DFT results

DFT (PBEsol) predicts that Pd₃Au₄Cu intermetallic (C2/m) has a volume of 15.4 Å³/atom. PET-OMAD-S (machine-learned potential) predicts that Cu2SiSe3 (Cc) has a volume of 20.3 Å³/atom.